Simulation summary

Compound, Symmetry, System, Functional, Result
CaMnFeF6, #102, T = 300 K, r2SCAN+U, median mean free path (MFP) of heat-conducting phonons 7.5 nm; median phonon group velocity (heat-carrying modes) 2.7 km s⁻¹; median heat-carrier lifetime 2.5 ps
GaAsSeS3, #1, T = 600 K, r2SCAN+rVV10, frequency at which the normalised accumulated lattice thermal conductivity for 100 nm crystallites reaches 50% 46 1/cm; frequency at which the normalised accumulated lattice thermal conductivity for 100 nm crystallites reaches 90% 110 1/cm
SrAg2GeSe2S2, #5, electron carriers, HSE06 + spin-orbit coupling, peak relaxation-time-normalized power factor at room temperature 4.8 ×10¹⁰ W/(m K² s); peak relaxation-time-normalized power factor at 600 K 18 ×10¹⁰ W/(m K² s); peak relaxation-time-normalized power factor at 900 K 30 ×10¹⁰ W/(m K² s)
CaZrGeO5, P-1, at 600 K, r2SCAN, frequency below which phonons contribute 50% of κL 90 1/cm; frequency below which phonons contribute 90% of κL 573 1/cm
Ga2GeTe, #122, -, HSE06 + spin-orbit coupling, intrinsic electrical conductivity divided by the relaxation time at 600 K 0.00016 ×10¹⁸ per Ω m s; intrinsic electrical conductivity divided by the relaxation time at 900 K 0.011 ×10¹⁸ per Ω m s
LiBa2B5O10, #11, T = 600 K, r2SCAN, "median group speed of heat-carrying modes in the direction of best heat conduction 1.9 km s⁻¹; median τph (heat carriers, highest-κ direction) 1.1 ps"
C6H6AgBF4N4, #7, p-type conduction, r2SCAN + spin-orbit coupling, thermopower S with 1e+18 carriers/cm³ at room temperature 623 μV/K; thermopower S with 1e+19 carriers/cm³ at room temperature 425 μV/K; thermopower S with 1e+20 carriers/cm³ at room temperature 228 μV/K; thermopower S with 1e+21 carriers/cm³ at room temperature 50 μV/K
LaCuFeO4(O2), P1, -, r2SCAN+U and HSE06, "maximum thickness-shear electromechanical coupling coefficient k² 7.9 %; maximum effective transverse piezoelectric stress constant of a clamped thin film 1.03 C m⁻²; (e31,f²/ε)_max 9.8 GPa"